Calculated properties

formula  system  functional  remark  (+2/0) charge transition level below the conduction band minimum, between the most stable site of each charge state [eV]
oxygen vacancy in amorphous InGaZnO₄  sample average  HISS  a learned potential made the glass; not checked against measurements  0.10